First-principles data

[PBEsol ΔSCF on r2SCAN+rVV10 geometries] OH-covered β-Ga₂O₃(010) (terminal hydroxyl density 5.8 nm⁻², bridging hydroxyl density 5.8 nm⁻²), surface Ga atom (bonded to 5 O, and to F of the adsorbate; 1.9 Å below the adsorbate-free surface's top heavy atom; Ga-O 1.88 to 2.12 Å, Ga-adsorbate F 2.06 Å) beside intact adsorbed MoF6, coverage 0.73 per nm² (remark: its lab check passed, but had no case like this; at best metastable, as a reacted form is lower; a bond of the surface opens): Ga 2p3/2 BE shift from the substrate signal = 0.54 eV